Calculated properties

| Compound | Space group | System | Functional | Result |
|---|---|---|---|---|
| Ba3Ga2Al3 | P63/mmc | Li substituting for Ga, 1 in 8 | TM | mean density of states in a window of roughly ±0.4 eV centred on EF 0.504 states/eV per atom |
| Ta4MoSi3C8 | P3m1 | - | r2SCAN+SOC | mean density of states in a window of roughly ±0.4 eV centred on EF 0.400 states/eV per atom |
| trigonal Na3InCl6 | - | (0001) facet, 18.5 Å thick film | HSE06 | surface energy γ 0.10 J/m2 |
| BaSrPdAl | R3m | neutral Al-on-Pd antisite, 28-atom cell | GGA-PBEsol | mean density of states in a window of roughly ±0.4 eV centred on EF 0.902 states/eV per atom |